Crystal & Symmetry & System & Functional & Remark & Formation energy [eV] \\
\hline
InGa3Te3S & P3m1 & neutral Te vacancy (site 2 of 3), 32-atom cell, from the pure elements & LDA & doubtful: it includes the strain energy of another functional's geometry & 2.6 \\
Zn$_3$Ni$_2$Y & #191 & neutral antisite zinc on the yttrium sublattice, 36-atom supercell, referenced to the pure elements & PBEsol & - & 2.6 \\
CoMnB$_2$ & #26 & neutral antisite manganese on the cobalt sublattice, 32-atom supercell, referenced to the pure elements & r2SCAN+rVV10 & doubtful: it includes the strain energy of another functional's geometry & -0.6 \\
TiHfN$_2$ & #166 & neutral antisite hafnium on the titanium sublattice, 28-atom supercell, referenced to the pure elements & HSE06 & doubtful: it includes the strain energy of another functional's geometry & 0.0 \\
Cd$_3$STe$_2$ & #44 & neutral tellurium monovacancy, 30-atom supercell, referenced to the pure elements & PBEsol & - & 2.3 \\
KH$_3$Cu$_2$P$_2$O$_8$F$_2$ & #12 & neutral fluorine self-interstitial, 36-atom supercell, referenced to the pure elements & LDA & doubtful: it includes the strain energy of another functional's geometry & -1.2 \\
CuRu$_2$Nb & #123 & neutral ruthenium monovacancy, 32-atom supercell, referenced to the pure elements & PBEsol & - & 1.6 \\
GaAl5N4P2 & Cm & neutral P vacancy (site 2 of 2), 24-atom cell, from the pure elements & MACE-MPA-0 (machine-learned potential) & - & 2.3 \\
Ga$_4$P$_3$As & #160 & neutral antisite phosphorus on the arsenic sublattice (site 1 of 2), 48-atom supercell, referenced to the pure elements & HSE06 & doubtful: it includes the strain energy of another functional's geometry & -0.2 \\
ZnAg$_3$Au$_{12}$ & #123 & neutral gold monovacancy (site 1 of 5), 32-atom supercell, referenced to the pure elements & PBEsol & - & 0.9 \\
CoRh$_3$La$_8$ & #166 & neutral antisite cobalt on the rhodium sublattice, 24-atom supercell, referenced to the pure elements & PBEsol & - & 1.3 \\
BaSbAsO6 & P312 & neutral O vacancy, 27-atom cell, from the pure elements & SCAN+rVV10 & doubtful: it includes the strain energy of another functional's geometry & 3.6 \\
Al$_2$Mg$_2$S$_2$Se$_3$ & - & neutral selenium monovacancy (6-fold site) in a sheet, 36-atom supercell, referenced to the pure elements & LDA & doubtful: it includes the strain energy of another functional's geometry & 4.2 \\
ZnTi$_2$O & #11 & neutral interstitial nitrogen atom, 32-atom supercell, referenced to the pure elements & SOGGA & doubtful: it includes the strain energy of another functional's geometry & -1.9 \\
Al$_{12}$MoW$_2$Ti & #25 & neutral antisite molybdenum on the tungsten sublattice (site 2 of 2), 32-atom supercell, referenced to the pure elements & HSE06 & doubtful: it includes the strain energy of another functional's geometry & -0.8 \\
Sn$_3$SiGe$_4$ & #38 & neutral antisite germanium on the silicon sublattice, 32-atom supercell, referenced to the pure elements & r2SCAN+D3(BJ) & - & -0.2 \\
HfSe$_5$ & #63 & neutral selenium monovacancy (6-fold site), Hf-rich limit, 36-atom supercell & LDA & doubtful: it includes the strain energy of another functional's geometry & 1.0 \\
Ag$_7$Pd$_2$ & #189 & neutral palladium monovacancy, Ag-rich limit, 27-atom supercell & r2SCAN & doubtful: a reported test of magnetic order or of stability may not show what is said of it & 0.7 \\
InAu$_4$Sc$_2$Mg & #166 & neutral antisite indium on the gold sublattice (next to 6 Au, 1 In, 3 Mg and 4 Sc), 32-atom supercell, referenced to the pure elements & HSE06 & doubtful: it includes the strain energy of another functional's geometry & 0.8 \\
Li$_3$HTeO$_4$ & #11 & neutral tellurium monovacancy, 36-atom supercell, referenced to the pure elements & mBEEF & doubtful: it includes the strain energy of another functional's geometry & 7.3 \\
AlZnAu$_2$Mg & #156 & neutral antisite aluminum on the magnesium sublattice, 30-atom supercell, referenced to the pure elements & WC & doubtful: it includes the strain energy of another functional's geometry & 0.4 \\
F₄K₂Zn & No. 139 & neutral F monovacancy (2-fold site), 35-atom simulation cell, with respect to the elemental phases & SevenNet-l3i5 (machine-learned potential) & - & 4.3 \\
SnGe$_2$Si$_3$N$_8$ & #160 & neutral silicon monovacancy, 28-atom supercell, referenced to the pure elements & r2SCAN & - & 10.1 \\
TlAsSe₃ & P2₁, no. 4 & neutral selenium-site vacancy (V_Se) (site 2 of 3), 40-atom simulation cell, with respect to the elemental phases & LDA & doubtful: it includes the strain energy of another functional's geometry & 0.6 \\
Ga$_2$InP$_3$ & #5 & neutral antisite indium on the gallium sublattice (site 2 of 2), 36-atom supercell, referenced to the pure elements & PET-OMat-S (machine-learned potential) & - & 0.5 \\
Hf$_8$C$_3$N$_3$ & #2 & neutral carbon monovacancy (site 1 of 2), 28-atom supercell, referenced to the pure elements & r2SCAN & - & 2.0 \\
HfAg$_3$NaS$_4$ & #215 & neutral hafnium monovacancy, 36-atom supercell, referenced to the pure elements & AM05 & doubtful: it includes the strain energy of another functional's geometry & 8.1 \\
TiZrHf$_2$O$_8$ & #111 & neutral interstitial fluorine atom, 24-atom supercell, referenced to the pure elements & r2SCAN+D3(BJ) & - & 0.5 \\
CrVTi$_4$N$_6$ & #12 & neutral nitrogen self-interstitial, 24-atom supercell, referenced to the pure elements & PBEsol & - & 3.4 \\
W$_3$NbS$_7$Te & #156 & neutral sulfur monovacancy (site 1 of 7), 36-atom supercell, referenced to the pure elements & rVV10 & - & 3.5 \\
Pt$_2$K$_3$O$_4$ & #63 & neutral platinum monovacancy (site 1 of 2), 36-atom supercell, referenced to the pure elements & BEEF-vdW & doubtful: it includes the strain energy of another functional's geometry & 1.8 \\
GaCr$_2$Se$_4$ & #227 & neutral antisite selenium on the gallium sublattice, 28-atom supercell, referenced to the pure elements & HSE06 & doubtful: it includes the strain energy of another functional's geometry & 2.2 \\